Simulation summary

With PET-OMat-S (machine-learned potential), we obtain for Ti₄SnSiC₂ [P-6m2, no. 187] a lowest zone-center optical phonon frequency (negative if imaginary) of 93.45 cm-1.

With MACE-MPA-0 (machine-learned potential), we obtain for FeNi₈Au₂ [C2/m, no. 12] a lowest zone-center optical phonon frequency (negative if imaginary) of 82.92 cm-1.